{"compound": "monoclinic O4Sn3", "space_group": "P21/c", "system": "+3% isotropic strain within the (100) plane", "method": "rev-vdW-DF2", "strain energy [meV per atom]": 11.94, "⟨σ∥⟩ (tension positive) [GPa]": 3.824}